Simulation summary

## the gas-phase oxidative addition RhCl(CO) + HI → RhHClI(CO)
PBE0-D3(BJ)//ωB97X-D3(BJ) results
remark: the same calculation in ωB97M-V missed its lab check on activation energies; part of the path wasn't followed, so the barrier may be higher
transition-state enthalpy at 298 K (relative to the separated reactants, triplet path): -22.8 kJ/mol

## vapor-phase conversion of IrF6 and SiH2Cl2 into IrClF5 and SiH2ClF by exchange of ligands
PW6B95-D3(BJ)//ωB97X-D3(BJ) results
remark: not checked against measurements; DFT didn't confirm the whole path; strong spin-orbit coupling is left out
transition-state enthalpy at 298 K (relative to the separated reactants, quartet path, step 2 of 2): 73.0 kJ/mol

## vapor-phase conversion of IrF6 and Al(C2H5)3 into Ir(C2H5)F5 and Al(C2H5)2F by exchange of ligands
PBE0-D3(BJ)//ωB97X-D3(BJ) results
remark: not checked against measurements; strong spin-orbit coupling is left out
transition-state enthalpy at 298 K (relative to the separated reactants, quartet path, step 2 of 2): -210.8 kJ/mol

## the gas-phase ligand exchange Hf(N(CH3)2)4 + BH3 → HfH(N(CH3)2)3 + BH2N(CH3)2
PW6B95-D3(BJ)//ωB97X-D3(BJ) results
remark: not checked against measurements
298 K enthalpy of the transition structure for elementary step 2 of 2 on the singlet PES relative to infinitely separated reactants: -119.7 kJ mol⁻¹

## gas-phase addition reaction of MoO2F2 with HCHO giving Mo(HCOO)(OH)F2
r2SCAN-D4//ωB97X-D3(BJ) results
remark: not checked against measurements
TS enthalpy at 298 K vs. separated reactants (triplet path, step 1 of 2): 255.6 kJ mol⁻¹

## vapor-phase conversion of ScCl3 and SiH2Cl2 into ScHCl2 and SiHCl3 by exchange of ligands
PW6B95-D3(BJ)//ωB97X-D3(BJ) results
remark: not checked against measurements
298 K enthalpy of the transition structure for elementary step 1 of 2 on the singlet PES relative to infinitely separated reactants: 36.1 kJ mol⁻¹

## gas-phase ligand exchange Ti(N(CH3)2)3Cp + AlH3 → TiH(N(CH3)2)2Cp + AlH2(N(CH3)2)
r2SCAN-D4//ωB97X-D3(BJ) results
remark: not checked against measurements; the saddle lies below the separated products; part of the path wasn't followed, so the barrier may be higher
enthalpy of the singlet transition state relative to the separated reactants at 298 K: -103.0 kJ mol⁻¹

## the gas-phase reaction Hf(CH3O)3Cp + Si(NH2)4 → Hf(CH3O)3(NH2) + Si(NH2)3(cyclo[CHCHCHCHCH]), second reactant: a molecular model of an amino group; surface modeled: silicon nitride
PW6B95-D3(BJ)//ωB97X-D3(BJ) results
remark: not checked against measurements; another of the model's groups binds in the highest saddle, which may lie too low
298 K enthalpy of the transition structure for elementary step 2 of 2 on the singlet PES relative to infinitely separated reactants: 93.5 kJ mol⁻¹

## gas-phase ligand exchange Rh(MeCp)(chd) + AlH3 → RhH(chd) + AlH2(MeCp), chd: 1,3-cyclohexadiene
PW6B95-D3(BJ)//ωB97X-D3(BJ) results
remark: not checked against measurements; one step's saddle wasn't found in DFT
298 K enthalpy of the transition structure for elementary step 1 of 2 on the singlet PES relative to infinitely separated reactants: 2.5 kJ mol⁻¹

## vapor-phase conversion of NbCl5 and AlH3 into NbHCl4 and AlH2Cl by exchange of ligands
ωB97M-V//ωB97X-D3(BJ) results
remark: not checked against measurements
298 K enthalpy of the transition structure for elementary step 2 of 2 on the singlet PES relative to infinitely separated reactants: -106.5 kJ mol⁻¹

## the gas-phase insertion MoH2Cp2 + SiF2 → MoH(SiHF2)Cp2
PW6B95-D3(BJ)//ωB97X-D3(BJ) results
remark: the same calculation in ωB97M-V missed its lab check on activation energies; part of the path wasn't followed, so the barrier may be higher
enthalpy of the singlet transition state relative to the separated reactants at 298 K: 13.0 kJ mol⁻¹

## vapor-phase conversion of RhF6 and AlCl3 into RhClF5 and AlCl2F by exchange of ligands
PW6B95-D3(BJ)//ωB97X-D3(BJ) results
remark: not checked against measurements; a lower saddle may exist
transition-state enthalpy at 298 K (relative to the separated reactants, quartet path, step 1 of 2): -229.4 kJ/mol

## the gas-phase ligand exchange Rh(CH2CHCHCH2)Cp + AlCl3 → Rh(CH2CHCHCH2)Cl + AlCpCl2
ωB97M-V//ωB97X-D3(BJ) results
remark: not checked against measurements
298 K enthalpy of the transition structure for elementary step 1 of 2 on the singlet PES relative to infinitely separated reactants: -10.4 kJ mol⁻¹

## gas-phase reaction Ru(cyclo[CHCHCHCHN])(EtCp) + Si(NH2)4 → Ru(EtCp)(NH2) + Si(NH2)3(cyclo[NCHCHCHCH]), second reactant: a molecular model of an amino group; surface modeled: silicon nitride
PW6B95-D3(BJ)//ωB97X-D3(BJ) results
remark: not checked against measurements
298 K enthalpy of the transition structure for elementary step 2 of 2 on the singlet PES relative to infinitely separated reactants: 91.3 kJ mol⁻¹

## gas-phase ligand exchange WH2Cp2 + Zn(C2H5)2 → WH(C2H5)Cp2 + ZnH(C2H5)
r2SCAN-D4//ωB97X-D3(BJ) results
remark: not checked against measurements; part of the path wasn't followed, so the barrier may be higher
enthalpy of the singlet transition state relative to the separated reactants at 298 K: 109.7 kJ mol⁻¹

## gas-phase reaction NH3 + Si(OH)3(Si(OH)3) → SiH(OH)3 + Si(OH)3(NH2), second reactant: a molecular model of an oxygen vacancy, which is an Si-Si bond; surface modeled: silica
PW6B95-D3(BJ)//ωB97X-D3(BJ) results
remark: not checked against measurements; another of the model's groups binds in the highest saddle, which may lie too low; one step's saddle wasn't found in DFT
298 K enthalpy of the transition structure for elementary step 1 of 2 on the singlet PES relative to infinitely separated reactants: 79.6 kJ mol⁻¹

## vapor-phase conversion of Ir(CH2CHCH2)(CO)3 and Si2H6 into IrH(CO)3 and CH2CHCH2SiH2SiH3 by exchange of ligands
ωB97M-V//ωB97X-D3(BJ) results
remark: not checked against measurements; part of the path wasn't followed, so the barrier may be higher; one step's saddle wasn't found in DFT
298 K enthalpy of the transition structure for elementary step 2 of 2 on the singlet PES relative to infinitely separated reactants: 88.1 kJ mol⁻¹

## the gas-phase ligand exchange IrCp(CO)2 + AlCl3 → IrCl(CO)2 + AlCpCl2
PBE0-D3(BJ)//ωB97X-D3(BJ) results
remark: not checked against measurements; one step's saddle wasn't found in DFT
298 K enthalpy of the transition structure for elementary step 2 of 2 on the singlet PES relative to infinitely separated reactants: 17.5 kJ mol⁻¹

## silylation channel of the gas-phase Ir(CH2CHCH2)(CO)3 + Si2H6 reaction leading to Ir(SiH3)(CO)3 + SiH3CH2CHCH2
ωB97M-V//ωB97X-D3(BJ) results
remark: not checked against measurements; DFT didn't confirm the whole path; part of the path wasn't followed, so the barrier may be higher
298 K enthalpy of the transition structure for elementary step 2 of 2 on the singlet PES relative to infinitely separated reactants: 56.2 kJ mol⁻¹

## formation of MoHI(CO)5 from Mo(CO)5 and HI by gas-phase oxidative addition
ωB97M-V//ωB97X-D3(BJ) results
remark: this method missed its lab check on activation energies; part of the path wasn't followed, so the barrier may be higher; one step's saddle wasn't found in DFT
298 K enthalpy of the transition structure for elementary step 2 of 2 on the singlet PES relative to infinitely separated reactants: -66.7 kJ mol⁻¹

## gas-phase ligand exchange Cu(Me-amd) + AlH3 → CuH + AlH2(Me-amd), Me-amd: N,N'-dimethylacetamidinate
PBE0-D3(BJ)//ωB97X-D3(BJ) results
remark: not checked against measurements
298 K enthalpy of the transition structure for elementary step 2 of 2 on the singlet PES relative to infinitely separated reactants: -232.7 kJ mol⁻¹

## insertion reaction MoOCl3 + SiCl2 → MoO(SiCl3)Cl2 in the gas phase
PW6B95-D3(BJ)//ωB97X-D3(BJ) results
remark: the same calculation in ωB97M-V missed its lab check on activation energies
transition-state enthalpy at 298 K (relative to the separated reactants, doublet path, step 2 of 2): -129.1 kJ/mol

## vapor-phase conversion of HfCl4 and Al(C2H5)3 into Hf(C2H5)Cl3 and Al(C2H5)2Cl by exchange of ligands
r2SCAN-D4//ωB97X-D3(BJ) results
remark: not checked against measurements; a lower saddle may exist
298 K enthalpy of the transition structure for elementary step 2 of 2 on the singlet PES relative to infinitely separated reactants: -13.1 kJ mol⁻¹

## the gas-phase ligand exchange MoOF4 + Al(CH3)3 → MoO(CH3)F3 + Al(CH3)2F
ωB97M-V//ωB97X-D3(BJ) results
remark: not checked against measurements
298 K enthalpy of the transition structure for elementary step 2 of 2 on the singlet PES relative to infinitely separated reactants: -60.0 kJ mol⁻¹

## vapor-phase conversion of Ga(CH3)3 and TiCl4 into Ga(CH3)2Cl and Ti(CH3)Cl3 by exchange of ligands
r2SCAN-D4//ωB97X-D3(BJ) results
remark: not checked against measurements; a lower saddle may exist
298 K enthalpy of the transition structure for elementary step 1 of 2 on the singlet PES relative to infinitely separated reactants: 0.3 kJ mol⁻¹

## vapor-phase conversion of WOCl4 and AlH3 into WH(O)Cl3 and AlH2Cl by exchange of ligands
PBE0-D3(BJ)//ωB97X-D3(BJ) (ωB97X-V for some structures) results
remark: not checked against measurements
298 K enthalpy of the transition structure for elementary step 2 of 2 on the singlet PES relative to infinitely separated reactants: -81.2 kJ mol⁻¹

## silylation channel of the gas-phase RhCl(CO)2 + SiH2Cl2 reaction leading to Rh(SiHCl2)(CO)2 + HCl
PW6B95-D3(BJ)//ωB97X-D3(BJ) results
remark: not checked against measurements; a lower saddle may exist
298 K enthalpy of the transition structure for elementary step 1 of 2 on the singlet PES relative to infinitely separated reactants: -39.8 kJ mol⁻¹

## the gas-phase ligand exchange Co(CH2CHCH2)(CO)3 + Al(CH3)2Cl → CoCl(CO)3 + Al(CH2CHCH2)(CH3)2
PW6B95-D3(BJ)//ωB97X-D3(BJ) results
remark: not checked against measurements; DFT didn't confirm the whole path
298 K enthalpy of the transition structure for elementary step 1 of 2 on the singlet PES relative to infinitely separated reactants: 53.9 kJ mol⁻¹

## the gas-phase oxidative addition IrCl3 + H2 → IrH2Cl3
PBE0-D3(BJ)//ωB97X-D3(BJ) results
remark: the same calculation in ωB97M-V missed its lab check on activation energies; a lower saddle may exist; strong spin-orbit coupling is left out
TS enthalpy at 298 K vs. separated reactants (triplet path, step 2 of 2): -27.1 kJ mol⁻¹

## the gas-phase ligand exchange Ti(N(CH3)2)3Cp + BH3 → TiH(N(CH3)2)2Cp + BH2N(CH3)2
ωB97M-V//ωB97X-D3(BJ) results
remark: not checked against measurements
298 K enthalpy of the transition structure for elementary step 2 of 2 on the singlet PES relative to infinitely separated reactants: -93.0 kJ mol⁻¹

## gas-phase protolysis CoCp2 + HI → CoCpI + CpH
r2SCAN-D4//ωB97X-D3(BJ) results
remark: the same calculation in ωB97M-V missed its lab check on activation energies
transition-state enthalpy at 298 K (relative to the separated reactants, doublet path, step 1 of 2): 19.1 kJ/mol

## gas-phase reaction MoO2Br2 + Si(OCH3)(OSiH3)3 → MoO(OSi(OSiH3)3)(CH3O)Br2, second reactant: a molecular model of a methoxy group; surface modeled: silica
ωB97M-V//ωB97X-D3(BJ) results
remark: not checked against measurements; part of the path wasn't followed, so the barrier may be higher
enthalpy of the singlet transition state relative to the separated reactants at 298 K: 37.1 kJ mol⁻¹